Formula  Symmetry  Method  Result
Sr3Fe2IrO9  P-3m1, #164  r²SCAN+U  Fe 3d orbital occupancy per atom 5.7; mean energy of the filled iron 3d states measured from the valence band edge -5.26 eV; Ir 5d orbital occupancy per atom 6.0; mean energy of the filled iridium 5d states measured from the valence band edge -5.08 eV; O 2p orbital occupancy per atom 5.1; mean energy of the filled oxygen 2p states measured from the valence band edge -2.63 eV
TlAgCeF6  P-31c, #163  DFT (r2SCAN)  Tl 6s orbital occupancy per atom 1.9; mean energy of the filled thallium 6s states measured from the valence band edge -2.27 eV; Tl 6p orbital occupancy per atom 0.3; mean energy of the filled thallium 6p states measured from the valence band edge -3.81 eV; Ag 4d orbital occupancy per atom 9.9; mean energy of the filled silver 4d states measured from the valence band edge -0.63 eV
Y2Pd5In  I4mm, #107  DFT (r2SCAN)  In 5p orbital occupancy per atom 2.3; occupied In 5p band center relative to the Fermi level -3.11 eV
Dy3BeCrS7  P63, #173  DFT (r2SCAN)  Dy 5d orbital occupancy per atom 1.8; Cr 3d orbital occupancy per atom 4.8; mean energy of the filled chromium 3d states measured from the valence band edge -2.44 eV; S 3p orbital occupancy per atom 4.7; mean energy of the filled sulfur 3p states measured from the valence band edge -2.42 eV
Sr(OH)I·4H2O  P-1, #2  r²SCAN+rVV10  O 2p orbital occupancy per atom 5.1; mean energy of the filled oxygen 2p states measured from the valence band edge -4.67 eV; H 1s orbital occupancy per atom 0.4; mean energy of the filled hydrogen 1s states measured from the valence band edge -7.61 eV; I 5p orbital occupancy per atom 5.6; mean energy of the filled iodine 5p states measured from the valence band edge -0.90 eV
ZrRu4Si2  Pnma, #62  DFT (r2SCAN)  Zr 4d orbital occupancy per atom 2.9; occupied Zr 4d band center relative to the Fermi level -3.10 eV; Ru 4d orbital occupancy per atom 7.4; occupied Ru 4d band center relative to the Fermi level -3.11 eV; Si 3p orbital occupancy per atom 2.6; occupied Si 3p band center relative to the Fermi level -4.65 eV
Sc3InO  Cmcm  DFT (r2SCAN)  Sc 3d orbital occupancy per atom 1.7; occupied Sc 3d band center relative to the Fermi level -1.70 eV; In 5s orbital occupancy per atom 1.3; occupied In 5s band center relative to the Fermi level -5.68 eV; In 5p orbital occupancy per atom 2.8; occupied In 5p band center relative to the Fermi level -1.63 eV
Sr2NpPuN4  P2/m, #10  DFT (r2SCAN)  Pu 5f orbital occupancy per atom 4.9; occupied Pu 5f band center relative to the Fermi level -1.62 eV; N 2p orbital occupancy per atom 4.1; occupied N 2p band center relative to the Fermi level -2.72 eV
Cu4AuZn8  I4/mmm, #139  DFT (r2SCAN)  Cu 3d orbital occupancy per atom 9.8; occupied Cu 3d band center relative to the Fermi level -3.53 eV; Au 5d orbital occupancy per atom 9.8; occupied Au 5d band center relative to the Fermi level -4.57 eV; Zn 3d orbital occupancy per atom 10; occupied Zn 3d band center relative to the Fermi level -7.77 eV
C12H8MnN6O5  P-1, #2  r²SCAN+rVV10  N 2p orbital occupancy per atom 3.1; mean energy of the filled nitrogen 2p states measured from the valence band edge -5.43 eV; H 1s orbital occupancy per atom 0.6; mean energy of the filled hydrogen 1s states measured from the valence band edge -7.72 eV
MgCuZn11  C2/m  DFT (r2SCAN)  Cu 3d orbital occupancy per atom 9.8; occupied Cu 3d band center relative to the Fermi level -3.73 eV; Zn 3d orbital occupancy per atom 10; occupied Zn 3d band center relative to the Fermi level -7.93 eV
Pt2AgAu  R-3m, #166  DFT (r2SCAN)  Pt 5d orbital occupancy per atom 9.1; occupied Pt 5d band center relative to the Fermi level -2.78 eV; Ag 4d orbital occupancy per atom 9.8; occupied Ag 4d band center relative to the Fermi level -4.41 eV; Au 5d orbital occupancy per atom 9.7; occupied Au 5d band center relative to the Fermi level -4.19 eV
UAu2Si2  I4/mmm, #139  DFT (r2SCAN)  Si 3p orbital occupancy per atom 3.0; occupied Si 3p band center relative to the Fermi level -4.22 eV
C12H24N3O12Sm  R3  r²SCAN+rVV10  C 2p orbital occupancy per atom 2.4; mean energy of the filled carbon 2p states measured from the valence band edge -4.76 eV; O 2p orbital occupancy per atom 4.8; mean energy of the filled oxygen 2p states measured from the valence band edge -2.95 eV
Pd8P2Te  C2/m, #12  DFT (r2SCAN)  Pd 4d orbital occupancy per atom 9.2; occupied Pd 4d band center relative to the Fermi level -3.23 eV; P 3p orbital occupancy per atom 3.4; occupied P 3p band center relative to the Fermi level -5.54 eV; Te 5s orbital occupancy per atom 1.8; occupied Te 5s band center relative to the Fermi level -12.51 eV
IrPdGe2  Pmn21, #31  DFT (r2SCAN)  Ge 4p orbital occupancy per atom 2.7; occupied Ge 4p band center relative to the Fermi level -4.17 eV
Ag12Zn3Ga  P4/mmm, #123  DFT (r2SCAN)  Ga 4p orbital occupancy per atom 2.6; occupied Ga 4p band center relative to the Fermi level -3.35 eV
KNiFe(PO4)2  P21/c, #14  r²SCAN+U  K 3p orbital occupancy per atom 6.0; mean energy of the filled potassium 3p states measured from the valence band edge -11.29 eV; Ni 3d orbital occupancy per atom 8.2; mean energy of the filled nickel 3d states measured from the valence band edge -2.41 eV; Fe 3d orbital occupancy per atom 5.6; mean energy of the filled iron 3d states measured from the valence band edge -5.80 eV
HfZrO4  P-4m2, #115  DFT (r2SCAN)  Hf 5d orbital occupancy per atom 1.6; mean energy of the filled hafnium 5d states measured from the valence band edge -3.18 eV; Zr 4d orbital occupancy per atom 1.7; mean energy of the filled zirconium 4d states measured from the valence band edge -3.11 eV; O 2p orbital occupancy per atom 4.9; mean energy of the filled oxygen 2p states measured from the valence band edge -2.14 eV
La5Cu2Bi  I4/mcm, #140  DFT (r2SCAN)  La 5d orbital occupancy per atom 2.3; occupied La 5d band center relative to the Fermi level -1.45 eV; La 4f orbital occupancy per atom 0.1; occupied La 4f band center relative to the Fermi level -1.28 eV; Cu 3d orbital occupancy per atom 9.7; occupied Cu 3d band center relative to the Fermi level -3.10 eV
SrAuScSe3  Pnma, #62  DFT (r2SCAN)  Au 5d orbital occupancy per atom 9.7; mean energy of the filled gold 5d states measured from the valence band edge -4.20 eV; Sc 3d orbital occupancy per atom 1.6; Se 4p orbital occupancy per atom 4.9; mean energy of the filled selenium 4p states measured from the valence band edge -2.93 eV
antifluorite Mg2Sn  -  DFT (r2SCAN)  Sn 5s orbital occupancy per atom 1.7; mean energy of the filled tin 5s states measured from the valence band edge -7.82 eV; Sn 5p orbital occupancy per atom 4.7; mean energy of the filled tin 5p states measured from the valence band edge -2.41 eV
K3PdF6  P21/c  DFT (r2SCAN)  K 3p orbital occupancy per atom 6.0; mean energy of the filled potassium 3p states measured from the valence band edge -11.98 eV; Pd 4d orbital occupancy per atom 7.9; mean energy of the filled palladium 4d states measured from the valence band edge -3.17 eV; F 2p orbital occupancy per atom 5.7; mean energy of the filled fluorine 2p states measured from the valence band edge -3.68 eV
RbNiUSe3  Cmcm  r²SCAN+rVV10  Rb 4p orbital occupancy per atom 6.0; occupied Rb 4p band center relative to the Fermi level -11.47 eV; Ni 3d orbital occupancy per atom 8.8; occupied Ni 3d band center relative to the Fermi level -1.68 eV; U 6d orbital occupancy per atom 2.6; U 5f orbital occupancy per atom 3.0